Calculated properties

According to r²SCAN, GeSiON2 in Cm has a B/G of 1.43, a longitudinal wave speed c_L of 7.79 km/s, a S-wave velocity V_S of 4.69 km/s, a Debye-averaged speed of sound of 5.18 km/s, a Debye temperature of 661 K and a glass limit of κ_lat of 1.8 W m⁻¹ K⁻¹.
At the r²SCAN level, YMg₃Rh₈ in #160 (remark: metallic, and in good metals electrons carry most of the heat) shows a B/G of 2.53, a longitudinal wave speed c_L of 5.50 km/s, a S-wave velocity V_S of 2.80 km/s, a Debye-averaged speed of sound of 3.14 km/s, a Debye temperature of 368 K and a glass limit of κ_lat of 0.96 W m⁻¹ K⁻¹.
At the r²SCAN level, SrNi₂Sn in #166 (remark: metallic, and in good metals electrons carry most of the heat) shows a B/G of 2.22, a longitudinal wave speed c_L of 4.22 km/s, a S-wave velocity V_S of 2.24 km/s, a Debye-averaged speed of sound of 2.50 km/s, a Debye temperature of 268 K and a glass limit of κ_lat of 0.62 W m⁻¹ K⁻¹.
According to r²SCAN+U, AgCoO₂ (silver cobalt oxide) in #194 has a B/G of 3.14, a longitudinal wave speed c_L of 5.95 km/s, a S-wave velocity V_S of 2.81 km/s, a Debye-averaged speed of sound of 3.16 km/s, a Debye temperature of 425 K and a glass limit of κ_lat of 1.3 W m⁻¹ K⁻¹.
According to r²SCAN, Ca6Ge2O in P21/c has a B/G of 1.18, a longitudinal wave speed c_L of 5.08 km/s, a S-wave velocity V_S of 3.20 km/s, a Debye-averaged speed of sound of 3.52 km/s, a Debye temperature of 358 K and a glass limit of κ_lat of 0.75 W m⁻¹ K⁻¹.
At the r²SCAN level, RuBiAs in #14 (remark: metallic, and in good metals electrons carry most of the heat) shows a B/G of 2.62, a longitudinal wave speed c_L of 4.08 km/s, a S-wave velocity V_S of 2.05 km/s, a Debye-averaged speed of sound of 2.30 km/s, a Debye temperature of 247 K and a glass limit of κ_lat of 0.59 W m⁻¹ K⁻¹.
At the r²SCAN level, ErCo₃B₂ in #191 (remark: metallic, and in good metals electrons carry most of the heat) shows a B/G of 1.52, a longitudinal wave speed c_L of 6.51 km/s, a S-wave velocity V_S of 3.86 km/s, a Debye-averaged speed of sound of 4.27 km/s, a Debye temperature of 580 K and a glass limit of κ_lat of 1.6 W m⁻¹ K⁻¹.
According to r²SCAN, Ca₂Mg₁₂Ga₇ in #147 (remark: metallic, and in good metals electrons carry most of the heat) has a B/G of 1.70, a longitudinal wave speed c_L of 5.01 km/s, a S-wave velocity V_S of 2.87 km/s, a Debye-averaged speed of sound of 3.19 km/s, a Debye temperature of 344 K and a glass limit of κ_lat of 0.78 W m⁻¹ K⁻¹.
According to r²SCAN, TbWO₄Br in #2 has a B/G of 2.08, a longitudinal wave speed c_L of 3.47 km/s, a S-wave velocity V_S of 1.87 km/s, a Debye-averaged speed of sound of 2.09 km/s, a Debye temperature of 238 K and a glass limit of κ_lat of 0.58 W m⁻¹ K⁻¹.
At the r²SCAN level, Ca2LaSbN in P4/mmm (remark: metallic, and in good metals electrons carry most of the heat) shows a B/G of 1.50, a longitudinal wave speed c_L of 5.13 km/s, a S-wave velocity V_S of 3.05 km/s, a Debye-averaged speed of sound of 3.37 km/s, a Debye temperature of 348 K and a glass limit of κ_lat of 0.75 W m⁻¹ K⁻¹.
At the r²SCAN level, SrPd₂SiP in #107 (remark: metallic, and in good metals electrons carry most of the heat) shows a B/G of 2.18, a longitudinal wave speed c_L of 5.17 km/s, a S-wave velocity V_S of 2.76 km/s, a Debye-averaged speed of sound of 3.08 km/s, a Debye temperature of 350 K and a glass limit of κ_lat of 0.87 W m⁻¹ K⁻¹.
According to r²SCAN, Mg₂Rh₃In₂ in #166 (remark: metallic, and in good metals electrons carry most of the heat) has a B/G of 2.50, a longitudinal wave speed c_L of 4.69 km/s, a S-wave velocity V_S of 2.40 km/s, a Debye-averaged speed of sound of 2.68 km/s, a Debye temperature of 307 K and a glass limit of κ_lat of 0.78 W m⁻¹ K⁻¹.
According to r²SCAN+rVV10, HgGa₄Sb₄Se in #160 has a B/G of 1.82, a longitudinal wave speed c_L of 3.95 km/s, a S-wave velocity V_S of 2.23 km/s, a Debye-averaged speed of sound of 2.48 km/s, a Debye temperature of 241 K and a glass limit of κ_lat of 0.50 W m⁻¹ K⁻¹.
According to r²SCAN, Sr₃Ga₄Si₂ in #12 (remark: metallic, and in good metals electrons carry most of the heat) has a B/G of 1.20, a longitudinal wave speed c_L of 5.07 km/s, a S-wave velocity V_S of 3.18 km/s, a Debye-averaged speed of sound of 3.51 km/s, a Debye temperature of 359 K and a glass limit of κ_lat of 0.75 W m⁻¹ K⁻¹.
At the r²SCAN level, Sc₂Co₃Ge in #194 (remark: metallic, and in good metals electrons carry most of the heat) shows a B/G of 1.84, a longitudinal wave speed c_L of 5.90 km/s, a S-wave velocity V_S of 3.31 km/s, a Debye-averaged speed of sound of 3.68 km/s, a Debye temperature of 450 K and a glass limit of κ_lat of 1.2 W m⁻¹ K⁻¹.
At the r²SCAN level, Mn3FeP2 in Pmc21 (remark: metallic, and in good metals electrons carry most of the heat) shows a B/G of 1.71, a longitudinal wave speed c_L of 6.13 km/s, a S-wave velocity V_S of 3.51 km/s, a Debye-averaged speed of sound of 3.90 km/s, a Debye temperature of 506 K and a glass limit of κ_lat of 1.4 W m⁻¹ K⁻¹.
According to r²SCAN, KAu(N₃)₄ in #15 has a B/G of 2.93, a longitudinal wave speed c_L of 2.66 km/s, a S-wave velocity V_S of 1.29 km/s, a Debye-averaged speed of sound of 1.45 km/s, a Debye temperature of 173 K and a glass limit of κ_lat of 0.47 W m⁻¹ K⁻¹.
At the r²SCAN+U level, monoclinic lutetium nickelate shows a B/G of 2.19, a longitudinal wave speed c_L of 5.97 km/s, a S-wave velocity V_S of 3.18 km/s, a Debye-averaged speed of sound of 3.55 km/s, a Debye temperature of 486 K and a glass limit of κ_lat of 1.5 W m⁻¹ K⁻¹.
At the r²SCAN level, Lu₆Ge₄O₁₇ in #13 shows a B/G of 2.41, a longitudinal wave speed c_L of 5.10 km/s, a S-wave velocity V_S of 2.64 km/s, a Debye-averaged speed of sound of 2.95 km/s, a Debye temperature of 369 K and a glass limit of κ_lat of 1.0 W m⁻¹ K⁻¹.
According to r²SCAN, YCu₃S₃ in #148 has a B/G of 2.18, a longitudinal wave speed c_L of 5.14 km/s, a S-wave velocity V_S of 2.75 km/s, a Debye-averaged speed of sound of 3.07 km/s, a Debye temperature of 352 K and a glass limit of κ_lat of 0.88 W m⁻¹ K⁻¹.
According to r²SCAN, ZrAgAu in #44 (remark: metallic, and in good metals electrons carry most of the heat) has a B/G of 3.39, a longitudinal wave speed c_L of 4.02 km/s, a S-wave velocity V_S of 1.85 km/s, a Debye-averaged speed of sound of 2.08 km/s, a Debye temperature of 234 K and a glass limit of κ_lat of 0.61 W m⁻¹ K⁻¹.
According to r²SCAN, α-potassium aluminum hydride has a B/G of 1.66, a longitudinal wave speed c_L of 4.22 km/s, a S-wave velocity V_S of 2.44 km/s, a Debye-averaged speed of sound of 2.71 km/s, a Debye temperature of 326 K and a glass limit of κ_lat of 0.83 W m⁻¹ K⁻¹.
At the r²SCAN level, Rh₃Zn₃Sb in #166 (remark: metallic, and in good metals electrons carry most of the heat) shows a B/G of 3.04, a longitudinal wave speed c_L of 4.92 km/s, a S-wave velocity V_S of 2.35 km/s, a Debye-averaged speed of sound of 2.64 km/s, a Debye temperature of 314 K and a glass limit of κ_lat of 0.85 W m⁻¹ K⁻¹.
At the r²SCAN level, Tb₂InGe₂ in #127 (remark: metallic, and in good metals electrons carry most of the heat) shows a B/G of 1.99, a longitudinal wave speed c_L of 3.84 km/s, a S-wave velocity V_S of 2.11 km/s, a Debye-averaged speed of sound of 2.35 km/s, a Debye temperature of 247 K and a glass limit of κ_lat of 0.56 W m⁻¹ K⁻¹.